Computed values

Task: estimate the HSE06 hybrid DFT result for YTaGe in P4/nmm, no. 129.
Answer: Voigt–Reuss–Hill shear modulus 54.44 GPa, isotropic Young's modulus in the Voigt–Reuss–Hill (VRH) scheme 140.9 GPa, second-order elastic constant C11 162.1 GPa, second-order elastic constant C12 130.5 GPa, second-order elastic constant C13 60.60 GPa and second-order elastic constant C33 202.8 GPa

Task: estimate the PET-OMat-S (machine-learned potential) result for Co2PtAl4 in R-3m, no. 166 (ordered, space group R-3m, 50% unlike pairs).
Answer: Voigt–Reuss–Hill shear modulus 79.75 GPa, isotropic Young's modulus in the Voigt–Reuss–Hill (VRH) scheme 203.3 GPa, maximum zone-centre vibrational frequency of the computational cell 358.2 cm^-1, energy per atom referenced to the R-3m-ordered phase with 100% unlike pairs -57.18 meV per atom, polycrystalline Poisson's ratio ν (Hill average) 0.275 and longitudinal sound velocity vl (polycrystalline) 5.991 km s⁻¹

Q: What does PET-MAD-S 1.6 (machine-learned potential) give for SrAgAl in P-62m, no. 189?
A: The Voigt–Reuss–Hill shear modulus is 23.69 GPa, the isotropic Young's modulus in the Voigt–Reuss–Hill (VRH) scheme is 60.48 GPa, the second-order elastic constant C11 is 64.16 GPa, the second-order elastic constant C12 is 30.93 GPa, the second-order elastic constant C13 is 33.24 GPa and the second-order elastic constant C33 is 87.79 GPa.

Q: What does PET-OMat-S (machine-learned potential) give for Mn2FePb3 in Cmmm, no. 65?
A: The Voigt–Reuss–Hill shear modulus is 29.69 GPa, the isotropic Young's modulus in the Voigt–Reuss–Hill (VRH) scheme is 66.70 GPa, the polycrystalline Poisson's ratio ν (Hill average) is 0.123, the longitudinal sound velocity vl (polycrystalline) is 2.542 km s⁻¹, the speed of sound (shear waves, polycrystal) is 1.666 km s⁻¹ and the Debye temperature from elastic constants is 199.0 K.